Cr2I5Cl, ultrathin sheet by WC (remark: doubtful: it includes the strain energy of another functional's geometry) => alloy formation energy referenced to the corresponding CrCl3 and CrI3 sheets 9.732 meV atom⁻¹
Cr2ICl5, ultrathin sheet by revPBE (remark: doubtful: it includes the strain energy of another functional's geometry) => alloy formation energy referenced to the corresponding CrCl3 and CrI3 sheets 10.78 meV atom⁻¹